{"formula": "rhombohedral K2N3Cl", "sg": "R-3m", "xc": "r²SCAN+rVV10", "magnetic moment [μB per atom]": 0.00}
{"formula": "LiOH·H2O", "sg": "C2/m", "xc": "r²SCAN+D4", "magnetic moment [μB per atom]": 0.00}
{"formula": "tetragonal CuCoSi4", "sg": "P4/mmm", "xc": "PBEsol", "magnetic moment [μB per atom]": 0.00}
{"formula": "orthorhombic TaNaS3", "sg": "Cmcm", "xc": "r²SCAN", "magnetic moment [μB per atom]": 0.00}
{"formula": "cubic Pb3Lu", "sg": "Pm-3m", "xc": "r²SCAN", "magnetic moment [μB per atom]": 0.00}
{"formula": "tetragonal InHgNb6", "sg": "I4/mmm", "xc": "r²SCAN", "magnetic moment [μB per atom]": 0.00}
{"formula": "hexagonal LuHS", "sg": "P-6m2", "xc": "r²SCAN", "magnetic moment [μB per atom]": 0.00}
{"formula": "Ba3GeSi2O9", "sg": "C2/c", "xc": "r²SCAN+rVV10", "magnetic moment [μB per atom]": 0.00}
{"formula": "orthorhombic GaF2", "sg": "Pmma", "xc": "r²SCAN+rVV10", "magnetic moment [μB per atom]": 0.00}
{"formula": "cubic Mg2LiSi", "sg": "Fm-3m", "xc": "r²SCAN", "magnetic moment [μB per atom]": 0.00}
{"formula": "orthorhombic AsCl3", "sg": "P212121", "xc": "r²SCAN+rVV10", "magnetic moment [μB per atom]": 0.00}
{"formula": "anticotunnite Na2S", "xc": "r²SCAN", "magnetic moment [μB per atom]": 0.00}